When C₂H₃KS₃ (space group P2₁/c, monoclinic) is calculated with r²SCAN+rVV10, the electrons per atom (filled shells, K 3p) is 6.0, the band centre from the valence band top (filled shells, K 3p) is -12.65 eV, the electrons per atom (filled shells, C 2p) is 3.3, the electrons per atom (filled shells, H 1s) is 0.7, the band centre from the valence band top (filled shells, H 1s) is -6.07 eV and the electrons per atom (filled shells, S 3p) is 4.4. When Ba₃SrAu (space group Pm3̄m, cubic) is calculated with r²SCAN (remark: metallic, and in good metals electrons carry most of the heat), the bulk over shear modulus is 1.84, the longitudinal sound speed is 2.55 km/s, the transverse sound speed is 1.43 km/s, the mean sound speed is 1.60 km/s, the Debye temperature is 124 K and the minimum lattice thermal conductivity is 0.21 W/(m K). When Ca₂LaZn (space group I4/mmm, tetragonal) is calculated with r²SCAN, the formation energy is -0.16 eV per atom. When Ca₂Au₄AlSi₃ (space group P4̄m2, tetragonal) is calculated with r²SCAN, the interband ε2 (0.5 eV) is 40, the interband ε2 (0.75 eV) is 27, the interband ε2 (1 eV) is 19, the interband ε2 (1.25 eV) is 15, the interband ε2 (1.5 eV) is 12 and the interband ε2 (2 eV) is 10. We ran r²SCAN on YPtB₄ (space group I4/mmm, tetragonal) and found that its permittivity at 633 nm (ε1) is 3.2 and its permittivity at 633 nm (ε2) is 16. When Ca8Pd5Pt (space group I-4) is calculated with r²SCAN, the states at the Fermi level is 0.31 per eV per atom. We ran r²SCAN shifted to the HSE06 gap on K₅TaO₅ (space group C2/c, monoclinic) and found that its refractive index at long wavelengths is 1.70, its electronic permittivity is 2.89, its refractive index at 589 nm is 1.73, its birefringence at long wavelengths is 0.026, its birefringence at 589 nm is 0.032 and its Abbe number is 35. We ran r²SCAN with spin–orbit coupling on InAlP₂ (space group I4̄2d, tetragonal) and found that its r2SCAN gap with the coupling is 1.98 eV. When Al0.5In0.5P (alloy, F-43m) is measured, the smallest direct gap is 2.61 eV (film, 6e+17 carriers per cm³, p-type cladding layer in laser structure, photoreflectance). When Sn₃W(PO₄)₆ (space group R3, rhombohedral) is calculated with r²SCAN, the electron mass (in the ab plane) is 18 m_e and the electron mass (along c) is 22 m_e. When La6CuIn5 (space group Cmmm) is calculated with r²SCAN, the mean Bader basin volume (La) is 26.2 Å³, the mean Bader basin volume (Cu) is 26.9 Å³ and the mean Bader basin volume (In) is 35.6 Å³. We ran r²SCAN on KLi₄Pd₃F₁₂ (space group Im3̄, cubic) and found that its colour CIELAB (L*) is 33, its colour CIELAB (a*) is 0.00, its colour CIELAB (b*) is -3 and its colour CIELAB (C*) is 3. When V3CrMn (space group Cmcm) is calculated with r²SCAN, the states at the Fermi level per eV per atom of its element (V 3d) is 0.57, the states at the Fermi level per eV per atom of its element (Cr 3d) is 0.46 and the states at the Fermi level per eV per atom of its element (Mn 3d) is 0.33. We ran r²SCAN on LiBS₃ (space group Pnma, orthorhombic) and found that its electron density of states mass is 2.0 m_e, its effective density of conduction states at 300 K is 7.3e+19 per cm³, its distance to the next conduction band is 0.00 eV, its hole mass is 1.7 m_e, its hole density of states mass is 2.6 m_e and its effective density of valence states at 300 K is 1e+20 per cm³. When Sc₄Mg₃Sn (space group R3̄m, rhombohedral) is calculated with r²SCAN, the plasma frequency is 2.65 eV, the rms Fermi velocity is 2.99 ×10⁵ m/s, the resistivity times mean free path is 22.4 ×10⁻¹⁶ Ω m², the lowest plasma frequency is 2.63 eV, the highest plasma frequency is 2.67 eV and the resistivity times mean free path along best axis is 21.9 ×10⁻¹⁶ Ω m². We ran r²SCAN on HfRh₄In₃ (space group I4/mmm, tetragonal) and found that its electrons per atom (filled shells, Hf 5d) is 2.8, its band centre from the Fermi level (filled shells, Hf 5d) is -3.25 eV, its electrons per atom (filled shells, Rh 4d) is 8.4, its band centre from the Fermi level (filled shells, Rh 4d) is -2.65 eV, its electrons per atom (filled shells, In 5s) is 1.0 and its band centre from the Fermi level (filled shells, In 5s) is -6.92 eV. We ran r²SCAN on CaTiNi2 (space group P4/mmm) and found that its quadrupole coupling size (Ti) is 21.0 MHz, its highest NQR line (Ti) is 4.50 MHz, its field gradient Vzz (Ni) is -4.94 ×10²¹ V/m², its field gradient's asymmetry (Ni) is 0.00, its quadrupole coupling size (Ni) is 19.3 MHz and its highest NQR line (Ni) is 9.67 MHz.